Simulation summary

Crystal; Space group; Case; Theory; Result
ordered In0.25Ga0.75Se; Cm; 2D sheet, 1 layer; r2SCAN+D3(BJ); electron effective mass 0.18 m0
yttrium silver telluride YAgTe2; P-421m; (100) slab, 6.9 Å film; HSE06; calculated lowest direct band-gap energy E_dir 2.039 eV